{"compound": "amorphous HfO2 with 6.7 OH per nm²", "system": "reaction [C2H2N3]* + HfCl4 → Cl* + [C2H2N3]HfCl3* at a full inhibitor layer of 1,2,4-triazole (bound by triazole + OH* → C2H2N3* + H2O; 4.2 per nm²), 1.19 nm² cell, gas at 10 Pa", "method": "transition-state theory on HSE06-D3(BJ)//r²SCAN+rVV10", "remark": "not checked against measurements; from a constrained structure, not a true saddle; one patch of a glass that a learned potential made; with estimated vibrations", "Arrhenius activation energy referenced to the adsorbed state at 250 °C [eV]": 0.35, "lg(k/s⁻¹) for the reaction starting from the adsorbed state, 250 °C": 9.7, "base-10 logarithm of the reverse rate coefficient in s⁻¹ at 250 °C": 9.0, "log10 of the one-way (forward) rate per site in s⁻¹ at 250 °C, with no reverse reaction": 4.1}